ordered InP0.5Sb0.5 (R3m) (at p = 1.5 GPa) was studied in hybrid DFT (HSE06), where its computed bandgap energy equals 0.0 eV.
As2CaZn2 (P-3m1) ((0001) plane strained biaxially by -2%) was studied in PET-OMAD-S (machine-learned potential), where its E(ε) − E(0) equals 7.437 meV atom⁻¹ and its average in-plane normal stress (+ tensile, − compressive) equals -3.023 GPa.
P5Y (P2_1/m) (uniaxial [010] strain of +1.6%) was studied in hybrid DFT (HSE06), where its lowest optical-branch frequency at the BZ center (negative for an imaginary mode) equals 105.2 cm^-1.
Ba4PoTe3 (Pm-3m) was studied in DFT (r2SCAN), where its volume equals 45 Å³ per atom.